First-principles data

[r2SCAN+SOC] La3Pd (space group Cmcm), neutral La vacancy defect (15-fold site), cell size N_atoms = 24: near-Fermi-level density of states (DOS, window half-width ≈ 0.4 eV) = 1.285 states/eV per atom
[DFT-HSE06] La2Pd4InAl3 (space group C222), neutral Al-on-La antisite, 30-atom cell: near-Fermi-level density of states (DOS, window half-width ≈ 0.4 eV) = 0.486 states/eV per atom
[DFT-HSE06] Ca2HfZrSb4 (space group P2/m), Bi dopant on a Sb site (next to 3 Ca, 1 Hf and 2 Zr), site fraction 1/16: near-Fermi-level density of states (DOS, window half-width ≈ 0.4 eV) = 0.165 states/eV per atom
[DFT-r2SCAN] Sc3NiAu2 (space group P-3m1): near-Fermi-level density of states (DOS, window half-width ≈ 0.4 eV) = 0.688 states/eV per atom
[r2SCAN+SOC] Ca5Ag2Cd (space group Fmmm), Hg dopant on an Ag site, site fraction 1/8: near-Fermi-level density of states (DOS, window half-width ≈ 0.4 eV) = 0.674 states/eV per atom
[SOGGA11] CsCl-type cobalt aluminide: near-Fermi-level density of states (DOS, window half-width ≈ 0.4 eV) = 0.559 states/eV per atom
[DFT-PBEsol] CaPtSi (space group P213): near-Fermi-level density of states (DOS, window half-width ≈ 0.4 eV) = 0.319 states/eV per atom
[vdW-DF-cx] Zr2IrCo3 (space group R-3m), neutral Ir vacancy defect, cell size N_atoms = 24: near-Fermi-level density of states (DOS, window half-width ≈ 0.4 eV) = 1.261 states/eV per atom, cell spin magnetic moment = 0.028 μ_B, highest spin magnetic moment among all atomic sites = 0.006 μ_B